Simulation summary

At the PBEsol level, Be₂CCaS(11-20) (P3m1) (thickness t = 6.9 Å) shows an ionization potential of 3.54 eV.
According to PBEsol+D3, AlAsInP(11-20) (R3m) (thickness t = 8.2 Å) has an ionization potential of 5.23 eV.
According to PBE, the (11-20) surface of wurtzite HgSe (P63mc) (10.9 Å film) has an ionization potential of 5.33 eV. In experiments on HgSe (F-43m), the ionisation energy is 5.8 eV (photoelectric threshold).
At the PBE level, HgMgO₂(11-20) (P3m1) (thickness t = 6.7 Å) shows an ionization potential of 5.67 eV.